DFT results

Ca<sub>2</sub>BaP<sub>2</sub> (P-3m1), -1.5% uniaxial strain along [11-20] | r2SCANh | calculated smallest direct gap 2.285 eV | energy relative to the unstrained cell 1.239 meV/atom | uniaxial stress, positive in tension -0.855 GPa
ordered Mg<sub>0.5</sub>Zn<sub>0.5</sub>O (Cmmm), -0.5% biaxial strain in the (001) plane | PBEsol+D3(BJ)+U | energy relative to the unstrained cell 0.319 meV/atom | mean in-plane stress, positive in tension -0.599 GPa